Calculated properties

- the reaction Ru(cymene)(tmm)(g) + 14 O2(g) → Ru(s) + 14 CO2(g) + 10 H2(g), cymene: p-cymene, tmm: trimethylenemethane: CCSD(T) with measured sublimation enthalpies ΔrH(298 K) -58.94 eV
- Ti(cyclo[CCHCHCHCH])Cl3 adsorbed on Si-terminated TiSi(210) (axes b < c < a): rev-vdW-DF2 (remark: a bond is so stretched that an adsorbate may be little more than its pieces) shortest interfacial Ti–Si bond, adsorbate Ti to surface Si 2.46 Å, shortest adsorbate-surface Ti-Ti bond length 2.94 Å, shortest interfacial C–Si bond, adsorbate C to surface Si 1.91 Å, shortest interfacial C–Ti bond, adsorbate C to surface Ti 2.35 Å, shortest interfacial Cl–Ti bond, adsorbate Cl to surface Ti 2.48 Å, longest carbon-carbon bond length in the adsorbate 1.45 Å
- SiH2 on fluorinated monoclinic HfO2(-111) with 18.3 F/nm², molecular adsorption, coverage 0.76 nm⁻²: r²SCAN+rVV10 (remark: the surface is metastable, as it has a lower form; a bond of the surface opens) closest bonding distance of adsorbate Si to surface F 1.62 Å, largest change in Si-H bond length on adsorption -0.064 Å
- aqueous cleavage of the Si-O bond of Si(OH)2-O in the ring Si(OH)2O(SiH2O)2 (a cluster model of strained SiO2) by acid hydrolysis with H3O⁺, with 3 extra explicit water molecules and 1 M etchant, via an associative route: r²SCAN-D4/SMD//B3LYP-D4 (remark: this method missed its lab check; probably too high, as the hydronium must stay beside the bond) ΔG‡ at 25 °C (maximum rise in G from the reactants or any prior minimum) 89.0 kJ mol⁻¹, log₁₀(k_TST/s⁻¹) per bond (25 °C, [etchant] = 1 M) -2.8
- bond scission of adsorbed CH3NH2 that gives CH2NH2* and H* on molybdenum (110): r²SCAN+rVV10//rev-vdW-DF2 (remark: the same calculation in rev-vdW-DF2 missed its lab check) forward activation barrier from the adsorbed reactant 0.72 eV, energy of the activated complex relative to the reactant in the gas phase -0.67 eV
- Cu in Fm-3m, Cl-F pair (Cl on Cu's site and F on Cu's site), 108-site supercell, 2.83 Å apart, on lattice sites 3.57 Å apart, sharing 4 host neighbours: DFT-r2SCAN change in relaxation volume upon pair formation 0.8 Å³, largest shift in position of any host atom 0.14 Å, Bader charge on Cl -0.61 e, minimum Cl-Cu distance 2.61 Å, displacement of Cl from the ideal lattice site 0.06 Å, Bader charge on F -0.76 e
- GaAs in F-43m, in shear on (110) along [1-10], other stresses relaxed: RPBE (remark: the same calculation in r2SCAN missed its lab check; another distortion may set in much earlier) ideal shear strength (ISS) taken as the first peak in true stress 6.02 GPa
- amorphous SiO2 with 4.1 OH per nm², reaction O-H* + SiHCl3 → O-SiCl3* + H2 (first ligand exchange), 1.45 nm² cell: RPBE//r²SCAN+rVV10 (remark: r2SCAN+rVV10 missed its lab check on barriers; one patch of a glass that a learned potential made) activation energy from the adsorbed state 1.18 eV, ETS relative to the separated reactants 1.42 eV, Ea,rev (from adsorbed products) 1.90 eV, overall barrier height including desorption, max(Ej − Ei) over all states i and later states j 1.42 eV
- cerium-doped HfO2 in the polar Pca2_1 phase, Ce on 12.5% of cation sites, mechanically free, single Hf28Ce4O64 SQS, monodomain, long axis as 1, polarization as 3, sign of P taken from the fluorite reference: DFT-PBEsol (remark: not checked against measurements) stiffness matrix element C11 360 GPa, stiffness matrix element C22 382 GPa, stiffness matrix element C33 375 GPa, stiffness matrix element C23 137 GPa, stiffness matrix element C13 122 GPa, stiffness matrix element C12 148 GPa
- GaInO4Zn in P2/m, #10, Si-Si pair (Si_Ga–Si_Ga), Ga and Zn ordered in rows, charge +2, Ci but nearly C2h symmetry, local vibrational mode: the 3rd highest of 8: DFT-r2SCAN (remark: its lab check passed, but had no case like this) harmonic isotope shift for ²⁸Si → ³⁰Si at both Si atoms of the defect -12.5 cm⁻¹
- reaction Al(CH3)(Cp)* → Al(CH3)* + (Cp)* on Al-terminated θ-CuAl2(001): optB88-vdW//rev-vdW-DF2 (remark: this method puts whole depositions too far uphill; a bond is so stretched that an adsorbate may be little more than its pieces) energy change of the surface reaction, each species adsorbed on its own -0.08 eV
- 3R-MoS2 in R3m, Zn on Mo's site: r²SCAN+rVV10 with HSE06 band edges transition level ε(0/1−) measured from the VBM 0.33 eV, transition level ε(0/1−) measured down from the CBM 1.09 eV, transition level ε(1−/2−) measured from the VBM 0.98 eV, transition level ε(1−/2−) measured down from the CBM 0.45 eV